Relaxed structures from a DFT study of Au on B's site at the B core of the 30° Shockley partial in BAs (F-43m)

They can include metastable forms and reference structures, such as a clean host or a free molecule. Learned potentials proposed many of the starting structures, and made any amorphous part.

The defect in the dipole's cell (As288AuB287, charge +2), relaxed in r2SCAN:
576
Lattice="18.0959 -16.6167 0.8433 17.1672 16.6167 -0.6945 0 0 13.5337" pbc="T T T"
As 10.549 7.959 -0.284
B 12.526 8.636 -0.18
B 24.256 8.637 -0.206
B 14.575 3.106 -0.064
B 20.441 3.11 -0.05
As 14.525 5.178 -0.121
As 20.396 5.178 -0.094
B 16.481 5.866 -0.096
B 22.335 5.876 -0.136
As 16.465 7.938 -0.107
As 22.316 7.937 -0.144
B 18.42 8.625 -0.099
As 12.557 10.729 -0.148
As 18.429 10.696 -0.072
B 14.538 11.406 -0.08
B 20.379 11.383 -0.091
As 18.506 2.414 -0.026
As 14.645 13.482 0.038
As 20.408 13.455 -0.033
B 16.594 14.178 0.038
As 10.904 -0.385 0.149
B 12.797 0.334 0.072
B 22.639 -2.405 0.211
B 10.937 -2.47 0.256
B 9.049 -5.301 0.406
B 26.679 -5.121 0.447
As 9.051 -3.281 0.399
As 26.707 -3.01 0.381
As 7.088 -5.936 0.502
B 5.179 -2.473 0.613
As 5.23 -0.371 0.746
B 28.737 -2.342 0.818
B 3.348 0.355 0.836
As 34.799 -0.345 0.994
As 3.55 2.438 1.012
B 32.888 0.376 1.055
B 5.553 3.113 1.083
As 28.875 -0.264 1.201
As 5.594 5.192 1.153
B 29.117 3.215 1.333
As 29.139 5.259 1.346
B 7.579 5.857 1.311
B 9.563 8.665 1.373
As 9.646 2.366 1.494
As 27.187 2.537 1.499
As 11.561 5.172 1.484
As 23.319 5.195 1.543
B 13.526 5.864 1.548
B 25.248 5.917 1.454
As 13.517 7.946 1.531
As 25.236 7.964 1.458
As 21.431 2.422 1.641
B 11.605 3.092 1.557
B 23.357 3.128 1.583
As 17.468 5.175 1.605
B 19.415 5.865 1.598
As 19.396 7.932 1.588
B 15.483 8.628 1.581
B 21.342 8.621 1.56
As 15.503 10.704 1.614
As 21.342 10.683 1.581
B 17.465 11.395 1.633
As 8.095 -0.563 1.748
As 25.403 -0.288 1.744
B 21.527 0.35 1.719
As 15.572 2.413 1.654
B 17.517 3.104 1.653
As 17.526 13.468 1.711
B 19.475 14.165 1.693
As 13.744 -0.359 1.798
As 19.594 -0.347 1.751
B 9.904 0.314 1.807
B 15.674 0.342 1.763
As 15.81 -14.152 1.88
B 17.764 -13.462 1.859
As 17.804 -11.392 1.915
B 19.765 -10.707 1.926
As 19.778 -8.633 1.947
B 15.865 -7.938 1.949
As 15.846 -5.872 1.933
B 17.791 -5.181 1.917
As 11.91 -3.141 1.95
As 17.744 -3.111 1.865
As 23.665 -3.09 1.939
B 13.833 -2.431 1.883
B 19.687 -2.418 1.859
B 13.918 -10.686 1.973
As 13.919 -8.625 1.985
B 21.742 -7.947 1.984
As 21.732 -5.869 1.961
B 11.942 -5.209 1.994
B 23.695 -5.17 2.016
B 25.623 -2.352 1.984
As 25.692 -8.659 2.125
B 10.02 -7.976 2.087
As 10.012 -5.927 2.09
B 8.069 -2.569 2.082
As 27.676 -5.849 2.185
B 6.118 -5.254 2.219
B 27.169 0.579 2.19
As 6.13 -3.202 2.256
B 29.663 -5.185 2.368
B 6.348 0.317 2.414
As 29.729 -3.103 2.485
B 31.732 -2.425 2.55
As 2.396 -0.358 2.514
B 0.481 0.358 2.569
As 31.917 -0.339 2.722
B 30.038 0.367 2.817
As 6.555 2.386 2.767
As 30.088 2.47 2.957
As 8.575 5.137 3.048
B 8.576 3.028 3.089
As 26.206 5.295 3.141
B 10.551 5.851 3.14
B 28.165 5.933 3.054
As 10.55 7.949 3.101
B 26.206 3.29 3.15
B 22.34 5.874 3.247
As 22.319 7.936 3.239
B 12.525 8.631 3.206
B 24.263 8.628 3.178
As 12.545 10.717 3.226
As 12.617 2.402 3.298
As 24.324 2.46 3.278
B 14.57 3.1 3.321
B 20.447 3.108 3.331
As 14.523 5.173 3.26
As 20.4 5.177 3.288
B 16.479 5.862 3.288
As 16.465 7.935 3.276
B 18.42 8.624 3.285
As 18.432 10.696 3.311
B 14.52 11.401 3.305
B 20.385 11.386 3.293
As 22.472 -0.335 3.446
B 18.608 0.344 3.436
B 24.358 0.37 3.382
As 18.511 2.415 3.356
As 14.579 13.478 3.39
As 20.426 13.458 3.351
B 16.551 14.173 3.411
As 18.711 -14.169 3.539
B 16.752 -2.421 3.543
As 16.675 -0.349 3.459
B 12.738 0.333 3.477
B 14.855 -13.452 3.594
B 20.684 -13.473 3.556
As 14.884 -11.385 3.643
As 20.735 -11.401 3.619
B 16.833 -10.7 3.617
As 16.841 -8.63 3.636
B 18.794 -7.943 3.634
As 18.778 -5.872 3.617
B 14.864 -5.187 3.625
B 20.732 -5.183 3.632
As 14.819 -3.118 3.575
As 20.685 -3.112 3.571
B 10.924 -2.458 3.644
B 22.633 -2.405 3.584
As 10.807 -0.393 3.554
B 22.71 -10.722 3.676
As 22.729 -8.639 3.691
B 12.941 -7.946 3.688
As 12.927 -5.885 3.674
As 24.706 -5.855 3.74
As 11.001 -8.642 3.756
B 24.703 -7.952 3.782
B 9.025 -5.237 3.796
B 26.683 -5.136 3.827
As 9.013 -3.17 3.793
As 26.698 -3.031 3.766
As 7.087 -5.932 3.888
B 5.211 -2.477 3.997
B 27.224 0.57 4.013
B 28.727 -2.38 4.138
As 5.346 -0.391 4.105
B 3.419 0.344 4.192
As 28.981 -0.312 4.445
As 34.758 -0.35 4.395
As 3.563 2.43 4.388
B 32.836 0.359 4.455
B 5.559 3.104 4.455
As 5.597 5.186 4.531
As 27.211 2.518 4.729
B 29.132 3.199 4.667
As 29.144 5.244 4.712
B 7.58 5.85 4.692
B 9.559 8.654 4.757
As 9.619 2.353 4.884
B 11.592 3.079 4.942
As 11.555 5.16 4.869
As 23.316 5.196 4.935
B 13.524 5.851 4.931
B 25.247 5.915 4.864
As 13.518 7.926 4.906
As 25.237 7.963 4.86
B 21.34 8.618 4.943
As 25.515 -0.278 5.004
As 15.575 2.413 5.035
As 21.425 2.423 5.032
B 17.518 3.105 5.035
B 23.35 3.13 4.973
As 17.468 5.174 4.988
B 19.415 5.863 4.98
As 19.395 7.93 4.971
B 15.48 8.621 4.963
As 15.499 10.697 4.988
As 21.339 10.679 4.966
B 17.461 11.391 5.013
B 15.684 0.342 5.133
B 21.505 0.351 5.125
As 17.508 13.464 5.078
B 19.469 14.164 5.066
B 17.75 -13.468 5.246
As 17.735 -3.113 5.245
B 19.672 -2.42 5.234
As 13.761 -0.359 5.162
As 19.58 -0.348 5.152
B 9.795 0.3 5.245
As 15.791 -14.166 5.265
As 17.796 -11.397 5.299
B 13.917 -10.69 5.35
B 19.759 -10.709 5.311
As 19.774 -8.634 5.33
B 15.863 -7.941 5.332
As 15.843 -5.874 5.317
As 21.729 -5.869 5.341
B 17.787 -5.183 5.299
As 11.914 -3.142 5.326
As 23.66 -3.084 5.312
B 13.837 -2.431 5.261
B 25.627 -2.344 5.345
As 13.918 -8.629 5.367
B 21.739 -7.948 5.366
B 11.944 -5.209 5.372
B 23.695 -5.168 5.393
As 25.688 -8.667 5.507
B 10.02 -7.978 5.46
As 10.014 -5.93 5.455
As 27.665 -5.862 5.566
B 6.113 -5.26 5.607
B 8.044 -2.564 5.551
B 29.65 -5.199 5.748
As 6.118 -3.211 5.657
As 29.693 -3.115 5.814
B 31.689 -2.43 5.928
As 8.035 -0.56 5.913
As 2.419 -0.36 5.872
B 6.234 0.334 5.855
B 0.499 0.353 5.929
As 31.808 -0.339 6.13
B 29.855 0.383 6.232
As 6.528 2.395 6.162
As 30.032 2.467 6.338
As 8.569 5.133 6.434
B 28.171 5.912 6.429
B 8.565 3.03 6.477
B 26.266 3.113 6.52
As 26.24 5.199 6.518
B 10.547 5.842 6.524
As 10.546 7.935 6.481
As 14.525 5.176 6.647
B 22.334 5.875 6.631
As 22.316 7.936 6.623
B 12.526 8.601 6.579
B 24.256 8.636 6.561
As 12.552 10.671 6.578
B 24.501 0.381 6.732
As 12.626 2.403 6.678
As 18.505 2.414 6.741
As 24.342 2.44 6.652
B 14.575 3.104 6.704
B 20.44 3.11 6.716
As 20.395 5.178 6.673
B 16.481 5.864 6.672
As 16.464 7.936 6.661
B 18.419 8.623 6.668
As 18.427 10.694 6.694
B 14.519 11.386 6.684
B 20.378 11.382 6.676
As 14.573 13.462 6.749
As 20.405 13.453 6.734
As 16.657 -0.35 6.847
As 22.543 -0.337 6.805
B 12.796 0.334 6.84
B 18.587 0.343 6.824
B 16.554 14.173 6.788
As 18.715 -14.173 6.914
B 20.688 -13.479 6.933
As 20.663 -3.111 6.939
B 16.749 -2.422 6.928
B 22.601 -2.41 6.94
As 10.903 -0.385 6.917
B 14.825 -13.468 6.978
As 14.871 -11.396 7.025
As 20.734 -11.406 6.998
B 16.824 -10.707 7
As 16.836 -8.635 7.018
B 18.789 -7.948 7.017
As 18.772 -5.875 6.997
B 14.86 -5.188 7.009
B 20.724 -5.185 7.009
As 14.815 -3.118 6.96
B 10.937 -2.47 7.024
B 22.709 -10.731 7.056
As 10.996 -8.647 7.137
As 22.724 -8.647 7.072
B 12.938 -7.951 7.07
As 12.921 -5.887 7.058
As 24.691 -5.865 7.119
As 26.655 -3.03 7.135
B 24.697 -7.961 7.163
B 9.049 -5.301 7.173
B 26.665 -5.142 7.203
As 9.052 -3.281 7.168
As 7.089 -5.937 7.271
B 5.178 -2.473 7.38
B 28.689 -2.386 7.504
As 5.229 -0.372 7.513
B 3.346 0.353 7.601
As 34.777 -0.354 7.754
B 32.855 0.352 7.807
As 3.547 2.434 7.779
B 5.551 3.108 7.849
As 5.589 5.184 7.919
As 28.862 -0.311 7.963
B 29.109 3.186 8.076
As 29.137 5.24 8.103
B 7.574 5.845 8.077
B 9.552 8.641 8.136
B 25.25 5.91 8.216
As 25.238 7.96 8.224
As 9.646 2.365 8.262
As 27.18 2.507 8.263
B 11.605 3.09 8.326
B 23.355 3.129 8.347
As 11.561 5.17 8.254
As 23.318 5.194 8.309
B 13.526 5.862 8.319
As 13.516 7.94 8.299
B 15.481 8.628 8.348
B 21.341 8.62 8.327
As 21.341 10.683 8.347
As 15.572 2.413 8.422
As 21.43 2.422 8.407
B 17.516 3.104 8.421
As 17.468 5.174 8.374
B 19.415 5.864 8.365
As 19.395 7.932 8.355
As 15.497 10.703 8.377
B 17.459 11.393 8.396
As 8.094 -0.564 8.516
As 19.592 -0.348 8.518
As 25.382 -0.3 8.508
B 15.674 0.342 8.531
B 21.524 0.35 8.484
As 17.503 13.467 8.464
B 19.461 14.164 8.452
As 15.795 -14.17 8.636
B 17.752 -13.473 8.622
As 17.741 -3.113 8.631
B 19.683 -2.419 8.62
As 13.744 -0.359 8.566
B 9.903 0.314 8.575
As 17.795 -11.401 8.679
B 13.913 -10.696 8.735
B 19.756 -10.716 8.692
As 13.917 -8.632 8.749
As 19.768 -8.642 8.712
B 21.73 -7.961 8.748
B 15.862 -7.943 8.715
As 15.844 -5.875 8.699
As 21.709 -5.885 8.72
B 17.79 -5.183 8.683
As 11.911 -3.141 8.717
As 23.569 -3.112 8.658
B 13.834 -2.431 8.65
B 25.484 -2.38 8.677
B 11.943 -5.209 8.76
B 23.663 -5.191 8.768
B 8.069 -2.569 8.85
As 25.679 -8.677 8.89
B 10.02 -7.979 8.851
As 10.013 -5.929 8.857
As 27.649 -5.885 8.934
B 6.117 -5.254 8.985
As 6.13 -3.202 9.022
As 29.763 -3.25 9.022
B 27.169 0.544 8.964
B 29.658 -5.27 9.1
B 6.348 0.317 9.181
B 31.706 -2.443 9.317
As 2.389 -0.359 9.277
B 0.471 0.353 9.329
As 31.907 -0.355 9.493
As 6.555 2.386 9.535
B 30.036 0.366 9.58
As 30.091 2.49 9.713
As 8.575 5.138 9.816
B 28.166 5.925 9.813
B 8.576 3.028 9.857
B 26.205 3.279 9.909
As 26.208 5.291 9.906
B 10.55 5.854 9.909
As 10.548 7.955 9.869
B 24.264 8.627 9.943
As 24.319 2.459 10.043
As 14.523 5.176 10.031
B 22.341 5.873 10.013
As 16.464 7.937 10.044
As 22.319 7.936 10.006
B 12.524 8.637 9.976
As 12.55 10.727 9.994
B 24.353 0.371 10.148
As 12.617 2.403 10.066
As 18.512 2.414 10.124
B 14.57 3.102 10.09
B 20.448 3.108 10.099
As 20.401 5.177 10.056
B 16.479 5.864 10.056
B 18.419 8.626 10.051
As 18.43 10.698 10.076
B 14.526 11.402 10.072
B 20.384 11.386 10.057
As 20.42 13.459 10.112
As 16.676 -0.35 10.227
As 22.467 -0.336 10.212
B 12.738 0.333 10.245
B 18.609 0.344 10.204
As 14.578 13.478 10.162
B 16.55 14.174 10.175
As 18.704 -14.174 10.302
B 20.678 -13.48 10.321
As 14.822 -3.119 10.343
As 20.674 -3.115 10.339
B 16.756 -2.421 10.313
B 22.619 -2.407 10.346
As 10.807 -0.392 10.322
B 14.86 -13.453 10.356
As 14.883 -11.383 10.408
As 20.726 -11.41 10.385
B 16.833 -10.701 10.383
B 22.699 -10.736 10.442
As 16.839 -8.631 10.402
B 18.792 -7.946 10.401
As 12.928 -5.886 10.44
As 18.774 -5.874 10.384
B 14.865 -5.188 10.392
B 20.728 -5.186 10.399
As 26.367 -3.149 10.375
B 10.924 -2.458 10.411
As 22.71 -8.661 10.457
As 11.002 -8.645 10.519
B 24.676 -7.989 10.547
B 12.942 -7.949 10.453
As 24.651 -5.912 10.497
B 9.025 -5.238 10.562
B 26.603 -5.199 10.562
As 9.013 -3.171 10.559
As 7.087 -5.932 10.654
B 5.207 -2.477 10.759
B 27.221 0.577 10.797
Au 28.557 -2.377 10.939
As 5.345 -0.39 10.87
B 3.418 0.344 10.955
As 34.764 -0.349 11.162
B 32.844 0.361 11.222
As 3.562 2.43 11.154
B 5.56 3.106 11.222
As 29.054 -0.046 11.333
As 5.597 5.187 11.298
B 29.138 3.213 11.442
As 27.206 2.554 11.513
As 29.146 5.26 11.48
B 7.582 5.855 11.46
B 9.561 8.679 11.521
As 11.555 5.167 11.638
B 25.248 5.914 11.628
As 25.237 7.964 11.625
As 9.62 2.356 11.651
B 11.592 3.083 11.71
B 23.352 3.13 11.741
As 23.317 5.196 11.702
B 13.523 5.862 11.702
B 19.416 5.864 11.746
As 13.516 7.943 11.682
As 19.395 7.931 11.738
B 15.482 8.628 11.731
B 21.34 8.619 11.71
As 21.338 10.68 11.732
As 25.512 -0.274 11.767
As 15.576 2.414 11.802
As 21.427 2.422 11.801
B 17.519 3.105 11.802
As 17.469 5.175 11.755
As 15.503 10.704 11.76
B 17.465 11.394 11.779
As 17.516 13.469 11.846
B 19.472 14.165 11.83
As 13.762 -0.359 11.93
As 19.583 -0.348 11.921
B 15.685 0.342 11.901
B 21.509 0.349 11.895
As 15.793 -14.158 12.031
B 17.753 -13.467 12.012
As 17.742 -3.112 12.018
B 13.838 -2.431 12.028
B 19.684 -2.419 12.013
B 9.795 0.302 12.012
As 17.797 -11.394 12.066
B 13.923 -10.687 12.117
B 19.759 -10.709 12.078
As 13.921 -8.625 12.133
As 19.773 -8.634 12.098
B 21.737 -7.951 12.135
B 15.866 -7.939 12.1
As 15.846 -5.872 12.085
As 21.725 -5.871 12.111
B 11.945 -5.21 12.138
B 17.791 -5.182 12.069
As 11.914 -3.142 12.093
As 23.644 -3.089 12.086
B 25.621 -2.344 12.099
B 10.021 -7.98 12.225
As 10.015 -5.931 12.22
B 23.692 -5.175 12.163
As 25.688 -8.66 12.275
As 27.66 -5.821 12.326
B 8.042 -2.563 12.316
B 6.112 -5.26 12.373
As 6.116 -3.21 12.421
B 29.665 -5.158 12.511
As 2.424 -0.358 12.638
B 6.234 0.336 12.622
As 8.034 -0.558 12.68
B 0.508 0.358 12.696
As 29.891 -3.077 12.811
B 31.8 -2.401 12.76
As 31.852 -0.304 12.924
As 6.53 2.398 12.929
B 29.919 0.484 13.062
As 30.06 2.546 13.137
B 8.567 3.035 13.244
As 8.572 5.142 13.202
B 28.172 5.919 13.201
B 26.263 3.13 13.298
As 26.239 5.213 13.287
B 10.549 5.857 13.29
As 12.626 2.405 13.444
As 24.345 2.442 13.422
B 24.509 0.379 13.501
As 16.659 -0.35 13.614
As 22.552 -0.336 13.576
B 18.588 0.343 13.592
As 18.72 -14.169 13.682
B 20.692 -13.475 13.7
As 14.817 -3.118 13.728
As 20.688 -3.108 13.723
B 16.751 -2.421 13.697
B 14.85 -13.44 13.753
As 14.884 -11.374 13.796
As 20.738 -11.402 13.766
B 16.835 -10.696 13.769
B 22.713 -10.725 13.824
As 16.842 -8.627 13.787
As 22.73 -8.639 13.841
B 12.94 -7.949 13.838
B 18.795 -7.941 13.786
As 12.922 -5.885 13.825
As 18.779 -5.87 13.769
B 14.861 -5.187 13.776
B 20.734 -5.181 13.785
As 10.995 -8.642 13.905
B 24.703 -7.949 13.932
As 24.705 -5.85 13.892
